With MACE-MPA-0 (machine-learned potential), we obtain for BaSr2Y in P4/mmm a formation energy of 0.15 eV per atom.
With hybrid DFT (HSE06), we obtain for AlSnGe₂C₃N in Pm, monoclinic a formation energy of 0.18 eV per atom.
With PET-MAD-S 1.6+D3(BJ) (machine-learned potential), we obtain for MgCdAt4 in I41/a a formation energy of -0.85 eV per atom.
Calculations on Mg₂Zr₂Ga in I4/mmm, tetragonal with DFT (r2SCAN) yield a formation energy of -0.25 eV per atom.